Simulation summary

AgAuGa2S4 (I-4), 1 + 1 superlattice; GGA-PBEsol; CBM effective mass 0.07 m₀
tetragonal K2Na2PoTe (#99), superlattice with a 1 + 1 repeat; mBJ+SOC; CBM effective mass 0.29 m₀
scheelite-type calcium molybdenum oxide; HSE; CBM effective mass 2.36 m₀
cubic BAs (F-43m); GFN1-xTB (tight binding); CBM effective mass 0.35 m₀
triclinic MgMnW2O8 (#2), superlattice with a 2 + 2 repeat; HSE (remark: not the ground state); CBM effective mass 2.01 m₀
trigonal GdInO3 (gadolinium indate) (#164), superlattice with a 2 + 2 repeat; r²SCAN; CBM effective mass 0.31 m₀
monoclinic ordered Si0.5Ge0.5SSe (#12), superlattice with a 1 + 1 repeat; GLLB-SC; CBM effective mass 0.88 m₀
orthorhombic ordered PbSbO2I0.5Cl0.5 (#38); LDA; CBM effective mass 0.42 m₀